Crystal & Space group & System & Method & Remark & Result & expt. \\
\hline
lithium niobate-type magnesium titanate & - & Sr_{Ti} defect, 1 in 8 & SCAN0 & doubtful & theoretical widest gap near the Fermi level 3.158 eV & undoped MgTiO3 (R-3): band gap 3.7 eV (298 K) \\
SrLiTeF & P4/nmm & - & PBEsol & - & volume 21 Å³ per atom & - \\
SnGeSe₂ & P2₁/c & - & r2SCAN+rVV10 & - & density 5.688 g/cm³; mean distance to the nearest neighbour 2.611 Å; lattice constant a 7.921 Å; lattice constant b 4.573 Å; lattice constant c 11.26 Å; β of the conventional cell 90.99 ° & - \\
SnTeS₄ & C2/m & sheet, 2 layers & r2SCAN+D3(BJ)-ATM+SOC & doubtful & electron effective mass 0.41 electron masses & - \\
TaMo₇(10-10) slab & R-3m & 5.1 Å film & r2SCAN & - & density of states within about 0.2 eV of the Fermi level 0.989 states/eV per atom & - \\
Mg₅GaSn & P4/mmm & Si_{Ga} defect, 1 in 8 & LDA & doubtful & density of states within about 0.4 eV of the Fermi level 0.281 states/eV per atom & - \\
Ca3YZr2N6 & C2/m & - & MVS & - & density of states within about 0.4 eV of the Fermi level 0.560 states/eV per atom & - \\
TaRu₂Rh & P4/mmm & neutral Ru_{Rh} defect, 32-atom cell & r2SCAN & - & density of states within about 0.4 eV of the Fermi level 0.926 states/eV per atom & - \\
AgAl₃As₂Se₂ & P-4m2 & P_{Se} defect, 1 in 8 & LDA & doubtful & net spin moment of the cell 0.129 μB; largest spin moment on one atom 0.023 μB & - \\
platinum dibismuthide(110) slab & Pnnm & 8.6 Å film & LDA & doubtful & density of states within about 0.2 eV of the Fermi level 0.511 states/eV per atom & - \\
Ag₂Al(001) slab & C2/c & 11.5 Å film & HSE06 & - & work function 4.6 eV & - \\
potassium metatitanate & Cmcm & Cs_{K} defect, 1 in 12 & r2SCAN+D3(BJ)-ATM & - & theoretical widest gap near the Fermi level 4.092 eV; theoretical gap between filled and empty levels 4.092 eV & - \\
TiRhPtAu(100) slab & I-4m2 & 5.9 Å film & PET-MAD-S 1.6 (machine-learned potential) & - & surface energy 2.2 J/m² & - \\
Rb2MgZn2Se4 & C2/m & - & PBEsol & - & elastic Debye temperature 218.0 K & - \\
Pd₂Au₂Ag₃(110) slab & C2/m & 11.0 Å film & PET-MAD-S 1.6 (machine-learned potential) & - & surface energy 1.3 J/m² & - \\
Fe₂CoNi₂(0001) slab & R-3m & 10.1 Å film & PBEsol+DMFT & - & largest lasting moment of a d shell in the paramagnet 2.015 μB; largest instantaneous moment of a d shell 2.475 μB & - \\